Calculated properties

* Cs2LiInCl6 in P-3m1, +0.75% uniaxial strain along [1-100]: DFT-r2SCAN minimum optical phonon frequency ω_min at the Γ point (imaginary modes negative) 35.82 cm^-1
* TaNi in P4/nmm, -0.75% biaxial strain in the (001) plane: DFT-PBEsol minimum optical phonon frequency ω_min at the Γ point (imaginary modes negative) 141.4 cm^-1
* GaIn5As2Sb4 in P3m1: DFT-PBEsol minimum optical phonon frequency ω_min at the Γ point (imaginary modes negative) 23.15 cm^-1
* ZnSr3O4 in I-42m: PET-MAD-S 1.6 (machine-learned potential) minimum optical phonon frequency ω_min at the Γ point (imaginary modes negative) 102.6 cm^-1
* IrSbS in Pca21: DFT-r2SCAN minimum optical phonon frequency ω_min at the Γ point (imaginary modes negative) 109.5 cm^-1, mean κ_lat (T = 300 K) 21.44 W/m·K, average lattice thermal conductivity of the isotopically pure crystal at 300 K 21.79 W/m·K
* NiCu4 in I4/m, +2.4% biaxial strain in the (001) plane: PET-OMAD-S (machine-learned potential) minimum optical phonon frequency ω_min at the Γ point (imaginary modes negative) 161.0 cm^-1
* B4P3Sb in P3m1, uniaxial strain ∥ [1-100]: +1%, transverse dimensions constant: GFN1-xTB (tight binding) minimum optical phonon frequency ω_min at the Γ point (imaginary modes negative) 89.07 cm^-1
* silver phosphate (Ag3PO4) in P-3m1: DFT-r2SCAN minimum optical phonon frequency ω_min at the Γ point (imaginary modes negative) 31.05 cm^-1
* SnCuPd2 in I4/mmm, -4.5% equibiaxial strain in (010), other strain components zero: MACE-MPA-0 (machine-learned potential) minimum optical phonon frequency ω_min at the Γ point (imaginary modes negative) 135.5 cm^-1
* Cs2GeCl4Br2 in I4/mmm: DFT-r2SCAN minimum optical phonon frequency ω_min at the Γ point (imaginary modes negative) 43.61 cm^-1
* SnYN2 in R-3m: PET-OMat-S (machine-learned potential) minimum optical phonon frequency ω_min at the Γ point (imaginary modes negative) -37.85 cm^-1
* HfAu2Cs2Se3S in P1: DFT-r2SCAN minimum optical phonon frequency ω_min at the Γ point (imaginary modes negative) 15.42 cm^-1, average high-frequency dielectric constant 5.510, long-wavelength index of refraction (isotropic average) 2.347
* Pb2TlKCl6 in R3, +1% equibiaxial strain in (10-10): DFT-PBEsol minimum optical phonon frequency ω_min at the Γ point (imaginary modes negative) 38.85 cm^-1, average high-frequency dielectric constant 3.883, long-wavelength index of refraction (isotropic average) 1.971
* Ba3SrTa2O9 in P-3m1: DFT-HSE06 minimum optical phonon frequency ω_min at the Γ point (imaginary modes negative) -93.49 cm^-1
* CaTe3 in Aea2: MACE-MPA-0 (machine-learned potential) minimum optical phonon frequency ω_min at the Γ point (imaginary modes negative) -49.50 cm^-1
* Ta4N3 in I4/mmm, [001] axis strained uniaxially by +0.8%: DFT-r2SCAN minimum optical phonon frequency ω_min at the Γ point (imaginary modes negative) 64.49 cm^-1